RhAl5 (P4/mmm)
functional: MACE-MPA-0 (machine-learned potential)
V/N: 15.6 Å^3/atom

Ti2Mo (Fmmm), in the V2Mo lattice
functional: SOGGA
density of states within about 0.2 eV of the Fermi energy: 1.418 states/eV per atom
average electron speed at the Fermi level: 3.172 10⁵ m/s